DFT results

| formula | space group | method | magnetic moment [μB per atom] |
|---|---|---|---|
| N32 Sc1 Sr32 V7 | P1, no. 1 | r2SCAN | 0.03 |